Computed values

Task: estimate the HSE06 ΔSCF on r2SCAN+rVV10 geometries result for an N atom (in a molecule with no bond to the surface; bonded to 2 C; accepting an H bond from O) of intact adsorbed imidazole on SiO2 (amorphous, 4.1 surface OH per nm²) (coverage = 0.69/nm2) (remark: its lab check passed, but had no case like this; one small patch, and a learned potential made the glass; the surface is metastable, as it has a lower form).
Answer: N 1s core ionization energy (relative to the vacuum level of the surface with no adsorbate, calibrated using one experimental peak) 404.65 eV

Task: estimate the scalar-relativistic Hartree-Fock result for a pair of neutral Ni and In atoms in vacuum (zero of energy at infinitely separated atoms, lowest electronic state obtained) (remark: not checked against measurements).
Answer: interatomic potential at 2.2 Å 1.508 eV